Simulation summary

With LAK, we obtain for rhombohedral AlIn4N4Sb (R3m) (remark: doubtful) a density of states within about 0.2 eV of the Fermi level of 0.158 states/eV per atom. Calculations on Ag2HgSiSe2Te2 (Fmm2) with PBEsol yield a density of states within about 0.2 eV of the Fermi level of 0.060 states/eV per atom. Calculations on cubic NbRh (Pm-3m) (constrained to the MnRh lattice) with LDA yield a density of states within about 0.2 eV of the Fermi level of 1.404 states/eV per atom and a mean Fermi velocity of 4.786 10⁵ m/s. Calculations on Au2CuSbSe4 (I-42m) (at 0.5 GPa) with r²SCAN+SOC yield a density of states within about 0.2 eV of the Fermi level of 0.429 states/eV per atom. With r2SCAN, we obtain for tetragonal CuFPSr (P4/nmm) a density of states within about 0.2 eV of the Fermi level of 0.332 states/eV per atom. With LDA, we obtain for trigonal S2Se4Ti3 (P3m1) a density of states within about 0.2 eV of the Fermi level of 0.292 states/eV per atom. With HSE06, we obtain for hexagonal ScZr3 (P-6m2) (constrained to the YZr3 lattice) a density of states within about 0.2 eV of the Fermi level of 0.778 states/eV per atom and a mean Fermi velocity of 3.088 10⁵ m/s. With LDA, we obtain for tetragonal AgCu2W (P4/mmm) (constrained to the WPd2Ag lattice) a density of states within about 0.2 eV of the Fermi level of 0.609 states/eV per atom and a mean Fermi velocity of 4.335 10⁵ m/s. With PBEsol+SOC, we obtain for Mn2CoGe (F-43m) (remark: doubtful) a density of states within about 0.2 eV of the Fermi level of 1.041 states/eV per atom, a largest spin moment on one atom of 3.131 μB and a largest orbital moment on one atom, in size of 0.054 μB. Calculations on Ti4Fe (I4/m) (at 6 GPa) with r²SCAN-L yield a density of states within about 0.2 eV of the Fermi level of 1.243 states/eV per atom. Calculations on monoclinic CuNi2Zn (C2/m) with HSE06 yield a density of states within about 0.2 eV of the Fermi level of 0.259 states/eV per atom, a spin polarisation near the Fermi level of -10.52 % and a largest spin moment on one atom of 0.835 μB. Calculations on tetragonal AuGa (I4_1/amd) with WC yield a density of states within about 0.2 eV of the Fermi level of 0.423 states/eV per atom and a mean Fermi velocity of 7.740 10⁵ m/s.